Calculated properties

| Compound | Method | Remark | Result |
|---|---|---|---|
| amorphous GeSiSe (atomic ratio Ge:Si:Se = 22:5:73) | DFT-HSE06 | a learned potential made the glass | theoretical band gap (tail states excluded) 2.405 eV |
| amorphous Ge32Se68 | r2SCAN+rVV10 | a learned potential made the glass | phonon heat capacity Cv(500 K) in the harmonic approximation 0.317 J g⁻¹ K⁻¹; phonon heat capacity Cv(600 K) in the harmonic approximation 0.319 J g⁻¹ K⁻¹ |
| amorphous Si26.1Ca9.4Zr5.3O33.2N26 | r2SCAN+rVV10 | a learned potential made the glass | ρ 3.273 g/cm3; elastic modulus (E) 123.047 GPa; mean cation coordination number 4.738; average bond length 1.993 Å; per-atom formation energy -2.295 eV per atom |
| amorphous Si74H19O7 at 2.153 g/cm³ | r2SCAN+rVV10 | a learned potential made the glass | elastic modulus (E) 85.367 GPa; average coordination number 3.822; average bond length 2.279 Å; per-atom formation energy -0.079 eV per atom; pressure P 1.613 GPa |